First-principles data

Task: estimate the ωB97M-V//r2SCAN+rVV10 result for the reaction Mg* + NbCl5(g) → [1 Nb in Mg's place, with 3 Cl adsorbed]* + MgCl2(g) at a top Mg atom (originally bonded to 5 O) on bare MgO(100) (1.41 nm² cell) (remark: not checked against measurements).
Answer: reaction energy of the conversion -1.81 eV

Q: What does rev-vdW-DF2//r2SCAN+rVV10 give for the reaction Hf* + NbF5(g) → [1 Nb in Hf's place, with 1 F adsorbed]* + HfF4(g) at a top Hf atom (originally bonded to 5 O) on amorphous HfO2 at zero adsorbate coverage (1.19 nm² cell) (remark: not checked against measurements; one patch of a glass that a learned potential made)?
A: The reaction energy of the conversion is -1.17 eV.

Task: estimate the r2SCAN+rVV10 result for the reaction Si* + HfCl4(g) → [1 Hf in Si's place]* + SiCl4(g) at a top Si atom (originally bonded to 4 O) on amorphous SiO2 presenting 1.4 free OH per nm² (1.45 nm² cell) (remark: not checked against measurements; one patch of a glass that a learned potential made; the site is in a strained three-membered ring; the surface is metastable, as it has a lower form).
Answer: reaction energy of the conversion 0.86 eV

Task: estimate the HSE06-D3(BJ)//r2SCAN+rVV10 result for the reaction Ti* + 2 Al(CH3)3(g) → [2 Al in Ti's place, with 2 CH3 adsorbed]* + Ti(CH3)4(g) at a top Ti atom (originally bonded to 5 O) on unmodified anatase TiO2(101) (1.55 nm² cell) (remark: not checked against measurements; a state may be metastable).
Answer: reaction energy of the conversion -1.46 eV

Task: estimate the rev-vdW-DF2//r2SCAN+rVV10 result for the reaction In* + TaCl5(g) → [1 Ta in In's place, with 2 Cl adsorbed]* + InCl3(g) at a top In atom (originally bonded to 5 O) on bare bixbyite In2O3(111) surface (1.78 nm² cell) (remark: not checked against measurements).
Answer: reaction energy of the conversion -3.65 eV

Task: estimate the r2SCAN+rVV10 result for the reaction Fe* + NbF5(g) → [1 Nb in Fe's place, with 2 F adsorbed]* + FeF3(g) at a top Fe atom (originally bonded to 5 O) on bare alpha-Fe2O3(01-12) (1.35 nm² cell) (remark: not checked against measurements).
Answer: reaction energy of the conversion 0.26 eV

Q: What does ωB97M-V//r2SCAN+rVV10 give for the reaction Al* + WF6(g) → [1 W in Al's place, with 3 F adsorbed]* + AlF3(g) at a top Al atom (originally bonded to 3 O) on amorphous Al2O3 at zero adsorbate coverage (1.11 nm² cell) (remark: not checked against measurements; one patch of a glass that a learned potential made)?
A: The reaction energy of the conversion is -3.17 eV.

Task: estimate the r2SCAN+rVV10 result for the reaction Sn* + 2 Al(CH3)3(g) → [2 Al in Sn's place, with 2 CH3 adsorbed]* + Sn(CH3)4(g) at a top Sn atom (originally bonded to 5 O) on uncovered (110) surface of SnO2 in the rutile structure (1.29 nm² cell) (remark: not checked against measurements; a state may be metastable; sensitive to the slab's thickness).
Answer: reaction energy of the conversion -7.77 eV

Q: What does HSE06-D3(BJ)//r2SCAN+rVV10 give for the reaction Y* + HfCl4(g) → [1 Hf in Y's place, with 1 Cl adsorbed]* + YCl3(g) at a top Y atom (originally bonded to 5 O) on bare bixbyite Y2O3(111) surface (1.94 nm² cell) (remark: not checked against measurements)?
A: The reaction energy of the conversion is -2.00 eV.

Q: What does RPBE//r2SCAN+rVV10 give for the reaction Co* + WF6(g) → [1 W in Co's place, with 4 F adsorbed]* + CoF2(g) at a top Co atom (originally bonded to 5 O) on bare (100) facet of CoO (1.42 nm² cell) (remark: not checked against measurements; its electronic state is in doubt; the new atom lies far from the old one's site)?
A: The reaction energy of the conversion is -0.30 eV.

Task: estimate the rev-vdW-DF2//r2SCAN+rVV10 result for the reaction Zr* + 2 BCl3(g) → [2 B in Zr's place, with 2 Cl adsorbed]* + ZrCl4(g) at a top Zr atom (originally bonded to 6 O) on clean m-ZrO2(-111) (1.33 nm² cell) (remark: not checked against measurements).
Answer: reaction energy of the conversion -4.42 eV

Task: estimate the r2SCAN+rVV10 result for the reaction Ca* + BCl3(g) → [1 B in Ca's place, with 1 Cl adsorbed]* + CaCl2(g) at a top Ca atom (originally bonded to 5 O) on bare (100) facet of CaO (1.37 nm² cell) (remark: not checked against measurements).
Answer: reaction energy of the conversion -1.20 eV

Task: estimate the RPBE//r2SCAN+rVV10 result for the reaction Zn* + TaCl5(g) → [1 Ta in Zn's place, with 3 Cl adsorbed]* + ZnCl2(g) at a top Zn atom (originally bonded to 3 O) on bare (10-10) face of hexagonal wurtzite ZnO (1.34 nm² cell) (remark: not checked against measurements).
Answer: reaction energy of the conversion -3.32 eV

Task: estimate the HSE06-D3(BJ)//r2SCAN+rVV10 result for the reaction Ni* + TiF4(g) → [1 Ti in Ni's place, with 2 F adsorbed]* + NiF2(g) at a top Ni atom (originally bonded to 5 O) on bare NiO(100) (1.38 nm² cell) (remark: not checked against measurements).
Answer: reaction energy of the conversion 1.54 eV

Task: estimate the r2SCAN+rVV10 result for the reaction Cr* + WF6(g) → [1 W in Cr's place, with 3 F adsorbed]* + CrF3(g) at a top Cr atom (originally bonded to 5 O) on bare Cr2O3(01-12) (1.32 nm² cell) (remark: not checked against measurements).
Answer: reaction energy of the conversion 0.39 eV

Task: estimate the ωB97M-V//r2SCAN+rVV10 result for the reaction Ga* + 2 Zn(CH3)2(g) → [2 Zn in Ga's place, with 1 CH3 adsorbed]* + Ga(CH3)3(g) at a top Ga atom (originally bonded to 3 O) on clean (010) facet of β-Ga2O3 (1.37 nm² cell) (remark: not checked against measurements; the surface is metastable, as it has a lower form).
Answer: reaction energy of the conversion -2.73 eV

Q: What does ωB97M-V//r2SCAN+rVV10 give for the reaction La* + AlCl3(g) → [1 Al in La's place]* + LaCl3(g) at a top La atom (originally bonded to 6 O) on clean hexagonal La2O3(0001) surface (1.20 nm² cell) (remark: not checked against measurements)?
A: The reaction energy of the conversion is 0.96 eV.

Task: estimate the rev-vdW-DF2//r2SCAN+rVV10 result for the reaction Cu* + Al(CH3)3(g) → [1 Al in Cu's place, with 2 CH3 adsorbed]* + Cu(CH3)(g) at a top Cu atom (originally bonded to 1 O) on bare Cu2O(111) (1.24 nm² cell) (remark: not checked against measurements).
Answer: reaction energy of the conversion -1.51 eV